First-principles data

Task: estimate the r2SCAN meta-GGA result for O₁₂Sb₅Sc₃ (I-43m, #217).
Answer: E_form -2.31 eV atom⁻¹